Simulation summary

Calculations on Tl2MgH4 (I4/mmm) with AM05 (remark: without LO-TO splitting) yield a highest zone-center phonon of 1214 cm⁻¹. Calculations on Ag6CdGa (P4/mmm) with PET-MAD-S 1.6 (machine-learned potential) (remark: without LO-TO splitting) yield a highest zone-center phonon of 153 cm⁻¹. Calculations on ZrNiSi3 (Cmmm) with PET-OMat-S (machine-learned potential) (remark: without LO-TO splitting) yield a highest zone-center phonon of 503 cm⁻¹. With DFT (PBEsol), we obtain for RuNi2Al3 (P-3m1) (remark: without LO-TO splitting) a highest zone-center phonon of 369 cm⁻¹. With HSE06+D3(BJ), we obtain for C4H3Cl2NS (P21/c) (pressure: 6 GPa) (remark: without LO-TO splitting) a highest zone-center phonon of 3321 cm⁻¹. With DFT (PBEsol), we obtain for Fe2Sb3 (R-3c) (remark: without LO-TO splitting) a highest zone-center phonon of 278 cm⁻¹. Calculations on C10H4Br4N2 (Cc) (pressure: 6 GPa) with rVV10 (remark: doubtful: the cell isn't fully relaxed; without LO-TO splitting) yield a highest zone-center phonon of 3202 cm⁻¹. Calculations on C3F6 (P-1) (pressure: 1 GPa) with r2SCAN+D3(BJ) (remark: without LO-TO splitting) yield a highest zone-center phonon of 1818 cm⁻¹. With DFT (PBEsol), we obtain for Cr4AgZnTe8 (F-43m) (remark: without LO-TO splitting) a highest zone-center phonon of 256 cm⁻¹. Calculations on RuRhNiIr (Cmm2) with PET-OMat-S (machine-learned potential) (remark: without LO-TO splitting) yield a highest zone-center phonon of 235 cm⁻¹. Calculations on PbZn3Te4 (I-42m) with DFT (r2SCAN) (remark: without LO-TO splitting) yield a highest zone-center phonon of 179 cm⁻¹. With SevenNet-0 (machine-learned potential), we obtain for TiPtNiZn (I-4m2) (remark: doubtful: it relaxed to a cell whose proportions differ from the given one's by over 8%; without LO-TO splitting) a highest zone-center phonon of 181 cm⁻¹. With DFT (PBEsol), we obtain for TiNiCu4Al2 (Pmmm) (remark: without LO-TO splitting) a highest zone-center phonon of 406 cm⁻¹. Calculations on sodium antimonate (Cmcm) with DFT (PBEsol) (remark: without LO-TO splitting) yield a highest zone-center phonon of 804 cm⁻¹. With DFT (PBEsol), we obtain for Ni5AuIn9 (P31m) (remark: without LO-TO splitting) a highest zone-center phonon of 222 cm⁻¹. Calculations on Ba4YSbSe8 (Cmmm) with MACE-MPA-0 (machine-learned potential) (remark: without LO-TO splitting) yield a highest zone-center phonon of 230 cm⁻¹.